## ScMg2In (Cmcm, #63)
r²SCAN results
ε1 at 633 nm: -5.9
imaginary part of the relative permittivity at 633 nm: 23

## Co2Sn3S3 (R-3, #148)
r²SCAN results
S 3p-band center vs. VBM (occupied states): -4.28 eV